Calculated properties

We ran revPBE on TaNbO5 (Pmc2_1) and found that its ΔEf is -2.62 eV atom⁻¹.
When Cu2MnSiS4 (Pmn2_1) is calculated with MACE-MPA-0 (machine-learned potential), the ΔEf is -0.53 eV atom⁻¹.
We ran rev-vdW-DF2 on orthorhombic PdS2 (Pbca) and found that its ΔEf is -0.39 eV atom⁻¹. Experiment gives it a formation enthalpy of -81.2 kJ/mol (298 K).
We ran GGA-PBE on Sn8Se5S3 (Cm) (remark: doubtful: it includes the strain energy of another functional's geometry) and found that its ΔEf is -0.44 eV atom⁻¹.
We ran GGA-PBEsol on Cd4ZnSe5 (I-4m2) and found that its ΔEf is -0.57 eV atom⁻¹.
When WRuSi (P-62m) is calculated with r²SCAN (remark: doubtful: it includes the strain energy of another functional's geometry), the ΔEf is -0.22 eV atom⁻¹.
We ran LDA on Sb6SeTe8 (Cm) (remark: doubtful: it includes the strain energy of another functional's geometry) and found that its ΔEf is -0.11 eV atom⁻¹.
We ran LDA on Sr2Pb2BiAs2Cl3 (Cm) (remark: doubtful: it includes the strain energy of another functional's geometry) and found that its ΔEf is -1.13 eV atom⁻¹.
When Pb4S2TeSe (Fmm2) is calculated with GGA-PBEsol, the ΔEf is -0.45 eV atom⁻¹.
When delafossite PdCoO2 is calculated with GGA-PBEsol (remark: doubtful: it includes the strain energy of another functional's geometry), the ΔEf is -0.93 eV atom⁻¹.
When InGaP2 (Cm) is calculated with GGA-PBEsol, the ΔEf is -0.17 eV atom⁻¹.
We ran PET-OMAD-S (machine-learned potential) on orthorhombic CuS (Cmcm) and found that its ΔEf is -0.25 eV atom⁻¹. Experiment gives CuS (hexagonal, P63/mmc) a formation enthalpy of -0.275 eV/atom.